First-principles data

Within r2SCAN+rVV10, C14H18CuMo4N10O13 in P-1 is found to have a M_tot (monolayer) of 1 μB per formula unit, a monolayer thickness excluding van der Waals radii of 14.95 angstrom, a bulk interlayer spacing of 9.84 angstrom and a shortest distance between atoms in adjacent layers of 2.24 angstrom.